Simulation summary

The (11-20) surface plane of LiBC [P6_3/mmc, no. 194] (4.1 Å slab) was studied in HSE06@PBE, where its electron affinity (EA) equals 3.23 eV.
Within DFT (PBEsol), the (110) surface plane of AuAsTe [Pnma, no. 62] (8.5 Å slab) is found to have an electronic DOS in a window of about ±0.2 eV centered on the Fermi energy of 0.453 states/eV per atom.
The (010) surface plane of MgCu2SiSSe3 [Cm, no. 8] (11.9 Å slab) was studied in SCAN+rVV10, where its calculated energy band gap equals 1.83 eV.
Co-site Ru (site 3 of 4) in Ir3Co4 [R3m, no. 160] (with 6.25% ruthenium) was studied in MVS, where its electronic DOS in a window of about ±0.4 eV centered on the Fermi energy equals 0.988 states/eV per atom, its spin polarization P close to the Fermi level equals -43.16 %, its total magnetic moment per cell equals 33.06 μB and its largest local spin magnetic moment μ_spin equals 2.022 μB.